First-principles data

Cu2 Ni1 O3 in Pmmn, (010) face, 18.7-Å-thick slab
functional: r2SCAN
remark: not the ground state; doubtful: it includes the strain energy of another functional's geometry
specific surface energy: 1.3 J m⁻²

Cu1 Sn2 in Fm-3m, (111) face, 14.8-Å-thick slab
functional: HSEsol
remark: doubtful: it includes the strain energy of another functional's geometry
specific surface energy: 0.6 J m⁻²